DFT results

compound; space group; theory; result
AlGaIn2O6; P-6m2, No. 187; PBE+D3(BJ); elastic-constant Debye temperature TD 523.0 K
AsI4Li; C2/m, No. 12; r2SCAN+D3(BJ); K0 16 GPa